Simulation summary

Formula; Space group; System; Theory; Remark; Result
In2Se5; Cc; -; LDA; -; calculated VBM–CBM gap 0.94 eV
La6CuSe5; C2/m; -; r²SCAN+D4; -; mean atomic volume 28.3 Å³ per atom
Pt₂AuZn₆; C2/m; (010) face, d_slab = 7.6 Å; r²SCAN+SOC; -; density of states N(E) averaged over approximately E_F ± 0.2 eV 0.305 states/eV per atom
In₅GaSe₆; P3m1; Al_{In} (site 2 of 5), sublattice concentration 1/20; r²SCAN+rVV10; -; substitutional energy -0.38 eV
Ca₃Sb₂S₄Te₂; R3̄m; As_{S} (next to 3 Ca and 3 Sb), sublattice concentration 1/16; HSE06+D3(BJ); doubtful: the run may have ended in a false, metastable or unconverged electronic or spin state; "calculated largest gap near E_F 1.214 eV; calculated energy separation between the highest filled and lowest empty states 0.000 eV; total spin magnetic moment of the cell 0.500 μ_B; highest spin magnetic moment among all atomic sites 0.112 μ_B"
VMo7; R-3m; neutral V-on-Mo antisite (site 2 of 3), 32-atom cell; r²SCAN+SOC; -; density of states N(E) averaged over approximately E_F ± 0.4 eV 0.515 states/eV per atom
LiLa₂AgO₂Se₂; P4̄m2; -; vdW-DF3-opt2; -; calculated VBM–CBM gap 1.92 eV
Mg2MnIr5B2; P4/mbm; neutral B-on-Mn antisite, 40-atom cell; PBEsol+DMFT; not the ground state; "maximum dynamically screened moment of a d shell in the paramagnetic state 3.338 μ_B; largest instantaneous d-shell moment m_inst 3.549 μ_B"